DFT results

We ran r2SCAN on ZrRh4Zn2Ga (space group P4/mmm) and found that its modulus of rigidity is 82.4 GPa, its Young's modulus of elasticity is 217 GPa, its Poisson's ratio ν is 0.32, its D_calc is 10.2 g/cm³, its B is 198 GPa and its elastic anisotropy (universal index) is 0.25. We ran r²SCAN+rVV10 on CrHf3S8 (space group R-3m) and found that its elastic constant C11 is 118 GPa, its elastic constant C12 is 30.0 GPa, its elastic constant C13 is 20.9 GPa, its elastic constant C33 is 36.9 GPa, its elastic constant C44 is 3.5 GPa and its elastic constant C14 is 0.2 GPa. When CH2N5Rb (space group Pnma) is calculated with r²SCAN+rVV10, the average volume per atom is 12.2 Å³/atom. When TaVB4 (space group P6/mmm) is calculated with r2SCAN, the free-carrier plasma frequency is 5.37 eV, the rms electron group velocity at EF is 5.06 ×10⁵ m/s, the ρ0λ product is 9.55 ×10⁻¹⁶ Ω m², the ħω_p,min is 5.23 eV, the highest plasma frequency ωp in any direction is 5.43 eV and the product of bulk resistivity and mean free path (ρ0λ) along the optimal axis is 9.34 ×10⁻¹⁶ Ω m². When C12H9ClN4O6 (space group P2_1) is calculated with r²SCAN+rVV10, the enthalpy of formation is -0.22 eV atom⁻¹. When Ba2AmS6 (space group P42/nmc) is calculated with r²SCAN+rVV10, the E_VBM − E_VBM(opposite spin) is 0.17 eV and the opposite-spin conduction band edge above the CBM is 1.26 eV. When Y3Au2Ga7 (space group Cmmm) is calculated with r2SCAN, the theoretical electronic band gap is 0.00 eV. When Cu3Co3Te2O12 (space group I2_13) is calculated with r²SCAN+U, the minimum Cu–O interatomic distance is 1.93 Å, the minimum Te–O interatomic distance is 1.93 Å and the minimum Co–O interatomic distance is 2.05 Å. When SrBiS2F (space group P4/nmm) is calculated with r²SCAN+rVV10 shifted to the HSE06 gap, the theoretical absorption onset energy minus bandgap is 0.00 eV, the absorption threshold for vertical transitions at α = 10 μm⁻¹ is 1.79 eV and the ideal solar cell efficiency for a 0.5 μm thick absorber with direct absorption only is 33.1 %. We ran r²SCAN+rVV10 on CsAg2TaTe4 (space group Ama2) and found that its magnitude of CQ(Ta) is 309 MHz and its maximum tantalum nuclear quadrupole resonance (NQR) frequency is 60.4 MHz. We ran r2SCAN on CaScAu4Al2 (space group R-3m) and found that its magnitude of CQ(Sc) is 5.24 MHz, its maximum scandium nuclear quadrupole resonance (NQR) frequency is 1.12 MHz, its principal EFG component Vzz at the Al site is 2.61 ×10²¹ V/m², its Al quadrupolar asymmetry parameter ηQ is 0.00, its magnitude of CQ(Al) is 9.26 MHz and its maximum aluminum nuclear quadrupole resonance (NQR) frequency is 2.78 MHz. We ran r²SCAN+U shifted to the HSE06 gap on MnF3 (space group C2/c) and found that its RI (long-wavelength limit) is 1.74, its optical dielectric constant is 3.04, its index of refraction n for 589 nm light is 1.88, its birefringence Δn at long wavelengths is 0.148, its birefringence Δn at 589 nm is 0.240 and its absorption threshold for vertical transitions at α = 1 μm⁻¹ is 2.38 eV. When Y6Ru5Rh (space group Immm) is calculated with r2SCAN, the electron occupation of the 4d subshell per yttrium atom is 2.0, the occupied Y 4d band centre relative to EF is -1.88 eV, the electron occupation of the 4d subshell per ruthenium atom is 7.5, the occupied Ru 4d band centre relative to EF is -1.44 eV, the electron occupation of the 4d subshell per rhodium atom is 8.4 and the occupied Rh 4d band centre relative to EF is -2.18 eV. We ran r²SCAN+rVV10 on CaGeSe2 (space group P2_1/m) and found that its mean Bader effective charge QB of Ca is 1.48 e, its mean Bader effective charge QB of Ge is 0.73 e and its mean Bader effective charge QB of Se is -1.11 e. When LiGaGeO4 (space group R-3) is calculated with r2SCAN, the bulk modulus is 82 GPa. We ran r²SCAN+U on Rb2KUCl6 (space group C2/m) and found that its electron effective mass is 0.55 m0. We ran r2SCAN on Ti2Ni3In2 (space group R-3m) and found that its electron occupation of the 5p subshell per indium atom is 2.5 and its occupied In 5p band centre relative to EF is -3.59 eV. When ScHfB4 (space group P6/mmm) is calculated with r2SCAN, the Sc 3d contribution to N(EF) in states per eV per Sc atom is 0.51, the Hf 5d contribution to N(EF) in states per eV per Hf atom is 0.39 and the B 2p contribution to N(EF) in states per eV per B atom is 0.080. We ran r²SCAN+rVV10 on Na2SnGeCl6 (space group R3) and found that its electron occupation of the 5s subshell per tin atom is 1.9, its Sn 5s-band center vs. VBM (occupied states) is -4.25 eV, its electron occupation of the 5p subshell per tin atom is 1.4, its electron occupation of the 4s subshell per germanium atom is 1.9, its Ge 4s-band center vs. VBM (occupied states) is -5.48 eV and its electron occupation of the 4p subshell per germanium atom is 1.6. When FeCoB (space group Pnma) is calculated with r2SCAN, the free-carrier plasma frequency is 3.92 eV, the rms electron group velocity at EF is 3.61 ×10⁵ m/s, the ρ0λ product is 13.2 ×10⁻¹⁶ Ω m², the ħω_p,min is 3.71 eV, the highest plasma frequency ωp in any direction is 4.10 eV and the product of bulk resistivity and mean free path (ρ0λ) along the optimal axis is 11.3 ×10⁻¹⁶ Ω m². When V5Cr4Ga (space group P4/mmm) is calculated with r2SCAN, the mean Bader effective charge QB of V is 0.50 e, the mean Bader effective charge QB of Cr is -0.42 e and the mean Bader effective charge QB of Ga is -0.81 e. When C18H6S3 (space group P2_1) is calculated with HSE06, the theoretical smallest direct band-gap energy Eg,dir is 3.25 eV and the theoretical energy gap including spin-orbit interaction is 3.25 eV. When Y2NiCu4Ga3 (space group P-4m2) is calculated with r2SCAN, the optical dielectric constant (real part, 633 nm) is -11 and the imaginary part of the dielectric function at 633 nm is 11. When Sr3Pb3Cu3O8Cl (space group Pm) is calculated with r²SCAN+U+rVV10, the principal EFG component Vzz at the Cl site is 0.38 ×10²¹ V/m², the Cl quadrupolar asymmetry parameter ηQ is 0.91, the magnitude of CQ(Cl) is 0.751 MHz and the maximum chlorine nuclear quadrupole resonance (NQR) frequency is 0.424 MHz.